Simulation summary

Calculations on Ga2Ge2Te5 in P-3m1, no. 164 (under biaxial strain of +2.4% in the (0001) plane, other dimensions fixed) with rev-vdW-DF2 (remark: doubtful) yield a density of states N(E) averaged over approximately EF ± 0.2 eV of 0.372 states/eV per atom and a strain energy of 8.938 meV/atom.
With DFT (PBE), we obtain for hexagonal InNi2 in P6_3/mmc, no. 194 (remark: doubtful: the average over energy may be far from the value at the Fermi level itself, and can even change the other way) a density of states N(E) averaged over approximately EF ± 0.2 eV of 0.660 states/eV per atom.
With DFT (PBE), we obtain for umangite (Cu3Se2) (+1.5% isotropic strain within the (001) plane) a density of states N(E) averaged over approximately EF ± 0.2 eV of 0.839 states/eV per atom.
Calculations on Hg2P2Pb in P-4m2, no. 115 with LAK yield a density of states N(E) averaged over approximately EF ± 0.2 eV of 0.386 states/eV per atom.